hexagonal YVGe3 (P63/mmc) | r2SCAN | electron occupation of the 4p subshell per germanium atom: 2.9 | barycentre of the filled part of the Ge 4p band referenced to the Fermi energy: -3.39 eV
Y4Bi3Se (Cmmm) | r2SCAN+rVV10 | electron occupation of the 4d subshell per yttrium atom: 2.0 | electron occupation of the 6s subshell per bismuth atom: 1.6 | barycentre of the filled part of the Bi 6s band referenced to the Fermi energy: -11.40 eV | electron occupation of the 6p subshell per bismuth atom: 3.9 | barycentre of the filled part of the Bi 6p band referenced to the Fermi energy: -2.85 eV | electron occupation of the 4p subshell per selenium atom: 4.7
NiMn2Se5 (Cmcm) | r2SCAN+rVV10 | electron occupation of the 3d subshell per nickel atom: 8.7 | barycentre of the filled part of the Ni 3d band referenced to the Fermi energy: -2.32 eV | electron occupation of the 3d subshell per manganese atom: 5.4 | barycentre of the filled part of the Mn 3d band referenced to the Fermi energy: -3.39 eV | electron occupation of the 4p subshell per selenium atom: 4.5 | barycentre of the filled part of the Se 4p band referenced to the Fermi energy: -3.30 eV
tetragonal La2Cu4Ga3Si (P-4m2) | r2SCAN | electron occupation of the 4s subshell per gallium atom: 1.3 | barycentre of the filled part of the Ga 4s band referenced to the Fermi energy: -6.35 eV | electron occupation of the 4p subshell per gallium atom: 2.5 | barycentre of the filled part of the Ga 4p band referenced to the Fermi energy: -2.48 eV | electron occupation of the 3p subshell per silicon atom: 3.0 | barycentre of the filled part of the Si 3p band referenced to the Fermi energy: -3.18 eV